We ran r²SCAN on Ca3Hf2Se7 [I4/mmm] and found that its volume is 27.4 A^3/atom.

When ScCr₂B₆ [P6/mmm, no. 191] is calculated with LDA, the density of states within about 0.4 eV of the Fermi energy is 0.556 states/eV per atom, the spin polarization ratio near the Fermi energy is 41.28 % and the maximum site-projected spin moment is 1.316 Bohr magnetons.

We ran r²SCAN on TaAsP [P2/c, no. 13] (-0.8% [010] uniaxial strain) and found that its longest P–neighbour distance in the first coordination sphere is 2.978 Å and its ⟨ε_⊥⟩ is 0.143 %.

When ordered Ba₀.₂Ca₀.₈Te₀.₆Se₀.₄ [Cm, no. 8] (+2.4% (010) biaxial strain) is calculated with PET-OMat-S (machine-learned potential), the E_strained − E_unstrained is 7.982 meV per atom and the mean in-plane stress (negative in compression) is 1.605 GPa.

We ran r²SCAN on ordered Zr₃Mo₀.₅W₀.₅N₆ [Cm, no. 8] and found that its orientationally averaged effective hole mass (harmonic average) is 1.714 m0.

We ran rVV10 on C₈H₂₀AsLiO₄ [C2/c, no. 15] (external pressure of 3 GPa) (remark: without LO-TO splitting) and found that its highest-frequency Γ mode without LO–TO splitting is 3074 cm^-1.

We ran GGA-PBEsol on CoNiV₂Sb₄ [P-3m1, no. 164] and found that its volume is 17.8 A^3/atom.

We ran LAK on W₂TiSe₆ [P-6m2, no. 187] (lattice fixed to that of W₂TiS₆) and found that its density of states within about 0.2 eV of the Fermi energy is 0.131 states/eV per atom.

When Y₆Rh₂Al₅SnGe₄ [Amm2, no. 38] is calculated with MS-B86bl, the density of states within about 0.4 eV of the Fermi energy is 0.359 states/eV per atom.

We ran LDA on Cr₃GaHfSe₈ [R3m, no. 160] (120-degree spin ordering) and found that its magnetization M is 0.00 μB/atom.

When Ba2RuFeO6 [P4/mmm] (P4/mmm order with 33% unlike pairs) is calculated with r²SCAN, the magnetization M is 0.74 μB/atom.

When Sc₃Pt₂In [P4/mmm, no. 123] is calculated with GGA-PBEsol, the ΔH_f is -0.97 eV/atom.